Computed values

compound  case  functional  remark  solute segregation energy, referenced to a substitutional site in bulk Rh (negative values favour segregation) [eV]
Rh (fcc) sigma-9 (114)[1-10] symmetric tilt boundary containing Ag  Rh substitutional site, 0.7 Å off the boundary plane, 1 solute/1.23 nm²  DFT-r2SCAN  this method missed its lab check  -0.09